{"formula": "aminated monoclinic HfO2(001), with 3.8 bridging NH2 and 3.8 bridging OH per nm², then modified (added HCl: 1.9 per nm²)", "case": "recoil ejection of Cl from the surface, outward normal impulse on the chlorine atom, bound to the surface via 2 hafnium neighbors and recessed 0.96 Å from the highest atom, 1.06 nm² simulation cell at 0 K", "xc": "r²SCAN molecular dynamics", "remark": "not checked against measurements; it probably comes clear as an ion, and the cost of making it neutral is counted", "estimated asymptotic outward kinetic energy of Cl for an initial recoil energy of 6.975 eV [eV]": 0.01}
{"formula": "bare MgO(100) modified by 2:1 Cl-for-O replacement (0.7/nm²)", "case": "recoil ejection of Cl from the surface, 1.41 nm² slab at 0 K, outermost Cl launched along the outward normal, 2 bonds to substrate Mg", "xc": "r²SCAN molecular dynamics", "remark": "not checked against measurements; it probably comes clear as an ion, and the cost of making it neutral is counted", "estimated asymptotic outward kinetic energy of Cl for an initial recoil energy of 5.393 eV [eV]": 0.20}